Calculated properties

Calculations on a neutral palladium vacancy (V$_{Pd}$) in Ti$_6$PdBi (Pm$\bar{3}$) (32-atom cell, from the pure elements) with HSE06 hybrid DFT (remark: doubtful: it includes the strain energy of another functional's geometry) yield a ΔE$_f$ of 5.08 eV. Calculations on the (100) facet of CsAgCdTe$_2$ (I$\bar{4}$m2) (6.8 Å film) with HSE06 hybrid DFT yield an ionisation energy of 4.08 eV. With DFT (PBEsol), we obtain for germanium-site silicon (Si$_{Ge}$) in TiNi$_3$Ge$_2$ (P6$_3$/mmc) (1 in 12) a density of electronic states g(E) within roughly 0.4 eV on either side of the Fermi level of 0.699 states/eV per atom. With PBEsol+SOC, we obtain for the (100) surface of TiNi8 (I4/mmm) (3.7 Å film) an E$_{vac}$ − E$_F$ of 4.69 eV. With HSE06 hybrid DFT, we obtain for the (101) surface of NbPd2Al3 (P4/mmm) (14.1 Å film) a density of electronic states g(E) within roughly 0.2 eV on either side of the Fermi level of 0.300 states/eV per atom. With DFT (PBEsol), we obtain for Ba$_6$PN$_2$ (C2/m) (remark: doubtful: it relaxed to a cell whose proportions differ from the given one's by over 8%; without LO-TO splitting) a maximum zone-center phonon frequency (no LO-TO splitting) of 291 cm⁻¹. Calculations on a neutral copper vacancy (V$_{Cu}$) in CuSn$_2$GaO$_4$ (C2/m) (32-atom cell, from the pure elements) with DFT (PBEsol) yield a ΔE$_f$ of 0.86 eV. Calculations on the (11-20) surface of Hf2GeN (P63/mmc) (6.4 Å film) with DFT (PBEsol) yield an E$_{vac}$ − E$_F$ of 3.88 eV. With MACE-MPA-0 (machine-learned potential), we obtain for a neutral interstitial nitrogen atom (N$_{i}$) in Mg$_6$Pt$_5$Au (P2/m) (24-atom cell, from the pure elements) a ΔE$_f$ of 1.39 eV. Calculations on cobalt-site iridium (Ir$_{Co}$) in LaCo (P6$_3$/mmc) (1 in 16) with r2SCAN meta-GGA (remark: doubtful) yield a M$_{tot}$ per cell of 7.976 μ_B. Calculations on sulfur-site germanium (Ge$_{S}$) in tetragonal PtS (1 in 16) with DFT (PBEsol) (remark: doubtful: the moment doesn't fit the electron count, so bands are partly filled on this k-mesh) yield a M$_{tot}$ per cell of 0.849 μ_B and a maximum site-projected spin moment of 0.076 μ_B. With HSE06+D3(BJ), we obtain for a sheet of HfSSe (C2/m) (1 layer) a CBM depth below vacuum of 4.95 eV. With r2SCAN+D3(BJ), we obtain for indium-site aluminum (Al$_{In}$) in InGa$_5$S$_6$ (P3m1) (1 in 4) a substitution energy of -1.02 eV. Calculations on the (11-20) surface of Mo3MnAl2C2 (P3m1) (7.4 Å film) with DFT (PBEsol) yield a nearest-neighbor distance averaged over all atoms of 2.159 angstrom, an extent of the slab's atomic coordinates along the surface normal of 6.213 angstrom and a separation of the closest pair of atoms of 1.890 angstrom. With WC, we obtain for a neutral Sb vacancy in Li2PdSb (F-43m) (32-atom cell, from the pure elements) (remark: doubtful: it includes the strain energy of another functional's geometry) a ΔE$_f$ of 2.36 eV. With vdW-DF3-opt2, we obtain for Ti$_3$Nb$_2$Ru$_5$ (P4/mmm) (remark: doubtful: it includes the strain energy of another functional's geometry) a formation enthalpy of -0.54 eV per atom. With r2SCAN meta-GGA, we obtain for ordered Hf$_{0.5}$Zr$_{0.5}$O$_2$ (Pmn2$_1$) an average volume per atom of 9.9 Å^3/atom. Calculations on a neutral interstitial carbon atom (C$_{i}$) in Pd$_5$Au (C2/m) (36-atom cell) with SG4 yield a density of electronic states g(E) within roughly 0.4 eV on either side of the Fermi level of 1.406 states/eV per atom. Calculations on a (100) thin film of NiAu$_2$In (about 8 Å thick ({110} on the underlying tetragonal axes), with Al for the outermost In) with DFT (PBEsol) yield an E$_{vac}$ − E$_F$ of 4.86 eV. Calculations on a 2D sheet of Hf$_3$ZrTiSe$_9$Cl (middle pair) with DFT (PBEsol) yield a lattice constant a of 7.310 angstrom, a unit-cell edge length b of 15.88 angstrom, a thickness excluding van der Waals radii of 3.404 angstrom and a d$_{min}$(Cl–Cl) of 4.962 angstrom. With AM05, we obtain for InAlPSb (Pmm2) a calculated largest gap near E$_F$ of 0.228 eV and a calculated HOMO-LUMO energy gap ΔE$_{HL}$ of 0.228 eV. With MS0, we obtain for the (001) facet of MgRuO$_4$ (P2$_1$/c) (10.0 Å film) (remark: doubtful: it includes the strain energy of another functional's geometry) a γ$_{surf}$ of 1.07 J m⁻². Calculations on BiSb$_3$S$_8$ (Cm) with HSE06+D3 yield an energy of mixing ΔE$_{mix}$ (reference states: BiS$_2$ and SbS$_2$, both in space group C2/m) of 4.355 meV atom⁻¹. Calculations on the (0001) facet of hcp Ca (16.0 Å film) with r2SCAN+D4 yield an E$_{vac}$ − E$_F$ of 3.11 eV. Experiment gives Ca (Fm-3m) a work function of 2.76 eV (mean of literature values). Calculations on a neutral Cu-on-Hf antisite in Cu2HfAs2 (P-3m1) (30-atom cell) with DFT (PBEsol) yield a density of electronic states g(E) within roughly 0.4 eV on either side of the Fermi level of 0.284 states/eV per atom. With vdW-DF-cx, we obtain for Au$_3$CuIn (Pmmn) (remark: doubtful: it includes the strain energy of another functional's geometry) a formation enthalpy of -0.05 eV per atom. Calculations on InGa$_2$Al$_2$BAs$_6$ (Cm) with HSE06 hybrid DFT yield an average distance d$_{avg}$ from Ga to the 4 nearest atoms of 2.459 angstrom and an average distance d$_{avg}$ from In to the 4 nearest atoms of 2.578 angstrom. With r2SCAN meta-GGA, we obtain for the (001) facet of lacunar spinel V$_4$GeSe$_8$ (5.0 Å film) (remark: doubtful: the result may owe much to the strain of another method's geometry) a maximum site-projected spin moment of 1.494 μ_B. Calculations on selenium-site tellurium (Te$_{Se}$) (site 1 of 7) in a sheet of In$_2$Ga$_6$Se$_7$S (1 in 14) with MACE-MPA-0 (machine-learned potential) yield a substitution energy of 0.46 eV. With HSE06 hybrid DFT, we obtain for the (110) facet of Mn$_2$CoZn (F$\bar{4}$3m) (4.0 Å film) a magnetization M of 2.58 Bohr magnetons per atom. With mBEEF, we obtain for Ni substituting for Cu (site 2 of 2) in KCu2NbSe4 (Pm) (1 in 8) a M$_{tot}$ per cell of 0.998 μ_B and a maximum site-projected spin moment of 0.886 μ_B. With r2SCAN meta-GGA, we obtain for Pt2NiCuAl6 (P3m1) a lattice constant a of 4.157 angstrom and a c lattice constant of 10.08 angstrom.